Calculated properties

Hg2Mg5S7 (I-4m2) by hybrid DFT (HSE06) -> min. optical phonon freq. at Γ (imag. as negative) 25.73 cm-1